First-principles data

Crystal & Symmetry & Method & Density of states within about 0.2 eV of the Fermi level [states/eV per atom] & Mean Fermi velocity [10⁵ m/s] & Shear modulus (Hill average) [GPa] & Young's modulus (Hill average) [GPa] & Elastic constant C11 [GPa] & Elastic constant C12 [GPa] \\
\hline
AlCu2Pt & No. 119 & PBEsol & 0.334 & 7.851 & 57.62 & 156.8 & 229.9 & 154.6 \\